Simulation summary

| formula | symmetry | method | result |
|---|---|---|---|
| cubic Sc-Rh-Al compound Sc$_{6}$Rh$_{7}$Al$_{16}$ | No. 225 | DFT-r2SCAN | perceptual lightness L* 73; CIE a* -1; CIELAB b* 2; C* 2 |
| TiPd2Au6 | C2/m | DFT-r2SCAN | perceptual lightness L* 87; CIE a* -3; CIELAB b* 4; C* 5 |
| orthorhombic Ca-Au-In compound Ca$_{2}$Au$_{3}$In | No. 44 | DFT-r2SCAN | average Ca Bader charge 1.45 e; average Au Bader charge -0.98 e; average In Bader charge 0.04 e |
| rhombohedral Hf-Pt-Au compound Hf$_{2}$Pt$_{3}$Au$_{3}$ | No. 155 | DFT-r2SCAN | Fermi-level density of states g(E$_{F}$) in the presence of SOC 0.40 per eV per atom |